Simulation summary

HSE06 run on 4H-SiC (P63mc), La on C's site, 4H polytype, hexagonal (h) C site, charge -1, La relaxed off the site (remark: from a small supercell, whose images affect the defect strongly) finished: on-site force constant of La along the softest direction = 14.3 eV/Å², middle eigenvalue of the on-site force-constant matrix of La = 16.0 eV/Å², on-site IFC of La (stiffest axis) = 18.9 eV/Å²